Simulation summary

Na₈SeS₃ (Pm-3m) by DFT-PBEsol → average volume per atom 23.5 Å³/atom
GaAlNAs (Cc), on the lattice of GaAlNP by DD-RSH-CAM → computed energy band gap 2.13 eV
Hg2Mg4SeTe5 (P3m1), +1.6% uniaxial strain along [11-20], other dimensions held by DFT-HSE06 → computed direct band gap 0.659 eV
NiCuAl (Cmcm), ε_biax = +1.2% in the (010) plane by vdW-DF3-opt1 → electronic DOS in a window of about ±0.2 eV centered on the Fermi energy 0.297 states/eV per atom, strain energy per atom 2.384 meV per atom, average of the two in-plane principal stresses (tension taken as positive) 3.163 GPa